Q: What does HSE06 give for orthorhombic calcium palladium oxide (CaPdO3) in Cmcm, #63?
A: The computed smallest direct gap is 2.53 eV.

Q: What does HSE06 give for orthorhombic indium niobium molybdenum telluride (InNbMoTe4) in Pbcm, #57?
A: The computed smallest direct gap is 0.51 eV, the crystal density is 6.61 g/cm3 and the energy relative to competing phases is 76 meV atom⁻¹.

Task: estimate the HSE06 result for orthorhombic cesium gallium phosphide (CsGaP2) in P2_12_12_1, #19.
Answer: computed smallest direct gap 2.71 eV

Task: estimate the HSE06 result for monoclinic potassium copper sulfide (KCuS2) in C2/c, #15.
Answer: computed smallest direct gap 2.10 eV

Task: estimate the HSE06 result for tetragonal mercury cadmium sulfide (HgCdS2) in I-42d, #122.
Answer: computed smallest direct gap 1.25 eV

Q: What does HSE06 give for ScTaO4 in I41/a?
A: The computed smallest direct gap is 5.80 eV and the computed Eg^SOC is 5.48 eV.

Q: What does HSE06 give for cubic cesium protactinium oxide (CsPaO3) in Pm-3m, #221?
A: The computed smallest direct gap is 4.93 eV.

Q: What does HSE06 give for monoclinic ZnSe2O5 (zinc diselenite) in C2/c, #15?
A: The computed smallest direct gap is 4.63 eV and the computed Eg^SOC is 4.52 eV.